Simulation summary

compound & symmetry & functional & E$_{form}$ [eV per atom] \\
\hline
rubidium silver lead fluoride RbAgPbF$_{6}$ & P312 & r2SCAN+SOC & -2.12 \\